1. (101) α-cristobalite SiO₂ bearing 4.9 OCH₃ groups per nm², etch step (*O)3Si(OCH3) + HF(g) + HF(g) → (*O)2SiF(OCH3) + *OH + HF(g) (HF breaking the Si-O back bond, with a second HF as the proton's relay), simulation cell of 1.63 nm²: r²SCAN+rVV10 (remark: this method missed its lab check on barriers) activation barrier (from the adsorbed state) 1.15 eV, transition-state energy (relative to the separated reactants) 0.10 eV, reverse barrier (from the adsorbed products) 0.25 eV